Task: estimate the r2SCAN meta-GGA result for Hf migration in bulk Ru (remark: this method missed its lab check).
Answer: E_m of the substitutional Hf–Ru vacancy pair 2.36 eV